At the HSE06 hybrid DFT level, C_Si + F near the 4H-SiC/SiO2 interface (polar faces) (0.8 Å deep in 4H-SiC, interface 1, Si-face (0001) 4H-SiC/SiO2) (remark: one site in one model; not checked against measurements) shows a binding energy of F relative to a free F atom (positive if bound), charge state 0 before and after binding of 4.95 eV, a binding energy of F relative to a free F atom (positive if bound), charge state -1 before and after binding of 3.91 eV, a fluorine binding energy referenced to the isolated atom (Fermi energy at the center of the 4H-SiC bandgap, positive if favorable) of 4.95 eV and an E_bind(F) (isolated-atom reference, exothermic positive, E_F = E_CBM of 4H-SiC) of 4.66 eV.
According to r2SCAN meta-GGA, O interstitial in amorphous In-Ga-Zn-O (In:Ga:Zn = 5:1:3) (charge -2, as an oxide ion, with O bonded to Ga at 1.90 Å, Zn at 1.94 Å, In at 2.12 Å) (remark: a learned potential made the glass) has a harmonic wavenumber of the highest localised defect vibration (host immobilised) of 587 cm⁻¹ and a Bader charge of that O of -1.30 e.
At the r²SCAN molecular dynamics level, one impact of a neutral 35 eV Ar atom on clean Si0.5Ge0.5(100) with the p(2×2) buckled-dimer reconstruction (perpendicular impact on a slab at 0 K, lateral offsets of 0.80 Å from an uppermost Ge and 1.81 Å from Ge lying 1.5 Å below the top, depth positive below the highest host atom) (remark: one trajectory, not a mean) shows an E_kin of the projectile at 1 fs of 34.99 eV, an E_kin of the projectile at 6 fs of 34.86 eV, an E_kin of the projectile at 11 fs of 34.13 eV, an E_kin of the projectile at 16.2 fs of 31.11 eV, an E_kin of the projectile at 21.8 fs of 19.58 eV and an E_kin of the projectile at 23.1 fs of 15.66 eV.
According to rev-vdW-DF2, an ordered monolayer of the carboxylic acid C12H24O3 (R-COOH → RCOO* + ½ H2, R = 11-hydroxyundecyl) on clean W(110) single-crystal surface (4.72 molecules per square nanometre, with 1 in the computational cell) (remark: a carboxylate has bent over, and binds through its carbon too) has an average number of bonds to the surface of 6 per molecule and an average C–W bond length (molecule–surface) of 2.47 Å.
At the HSE06 hybrid DFT level, a S–vacancy defect pair (S_N–V_N) in wurtzite GaN (charge +1, spin 1/2, about C1 symmetry, nucleus: Ga with 4 N at 1.94 to 1.95 Å, 3.16 Å from the atom with the most spin) (remark: the isotropic part lacks core polarization) shows a ⁶⁹Ga A-tensor eigenvalue of least magnitude of 49.4 MHz, a ⁶⁹Ga principal hyperfine coupling constant (second largest in magnitude) of 49.6 MHz and a principal value of A(⁶⁹Ga) with the greatest magnitude of 61.6 MHz.
According to HISS, interstitial O near the interface of amorphous HfO2 on amorphous InGaZnO4 (5.9 Å into the amorphous InGaZnO4 from interface 2, bonded to 1 In + 1 O + 1 Zn at charge 0, bonded to 1 Ga + 1 In + 1 Zn at charge -2) (remark: one site in one model; its depth differs with its charge; the same calculation in HSE06 missed its lab check) has an E_t − E_v (0/-2), a-InGaZnO4 of 2.48 eV.
According to r2SCAN meta-GGA, an O atom (bonded to 2 In and 1 Ga at 1.85 to 2.11 Å) in amorphous In-Ga oxide (In:Ga = 2:1) (defect-free, quenched sample 4) (remark: such values missed their lab check; a learned potential made the glass) has a ¹⁷O quadrupole coupling constant (C_Q) of 4.28 MHz and an EFG asymmetry parameter η of 0.40.
According to DD-r²SCAN, a B–Sc defect pair (B_Mg–Sc_Mg) in MgO in No. 225 (lowest-energy structure taken separately for each charge) (remark: not checked against measurements) has a P_min (q = 0), lowest principal value of the elastic dipole tensor P_ij (P > 0 for expansion) of 0.9 eV, a middle principal value of the elastic dipole tensor P_ij at q = 0 (positive = expands the crystal) of 12.9 eV and a largest principal value of the elastic dipole tensor in charge state 0 (positive for lattice expansion) of 22.1 eV.